Computed values

| Formula | Symmetry | Theory | Result |
|---|---|---|---|
| Tutton salt Cs2Fe(SO4)2·6H2O | - | DFT-HSE06 | computed smallest direct band-gap energy E_g,dir 4.31 eV |
| Co(CH4N2S)2(SCN)2 | P-1 | r2SCAN+rVV10 | computed smallest direct band-gap energy E_g,dir 1.37 eV |
| KFeH4P4O14 | P-1 | DFT-HSE06 | computed smallest direct band-gap energy E_g,dir 4.41 eV |
| Hf2TiPt4Sb4 | I-42m | DFT-HSE06 | computed smallest direct band-gap energy E_g,dir 1.61 eV; computed band-gap energy (incl. SOC) 1.18 eV; computed spin-orbit-corrected direct band-gap energy 1.53 eV |